First-principles data

formula	space group	system	method	result
YPdAs	P-6m2	-	LDA	electronic DOS in a window of about ±0.2 eV centered on the Fermi energy 0.392 states/eV per atom; avg. Fermi velocity vF 5.054 10⁵ m/s
Cu3AsTe4	P-43m	at 0.5 gigapascals	HSE06	electronic DOS in a window of about ±0.2 eV centered on the Fermi energy 0.223 states/eV per atom